| Compound | Symmetry | Theory | Magnetic moment [μB per atom] |
|---|---|---|---|
| Na4NbS2F3 | R3m | HSE06+D3 | 0.00 |
| Rb1 Sc1 Te3 Zn1 | Cmcm | r2SCAN+rVV10 | 0.00 |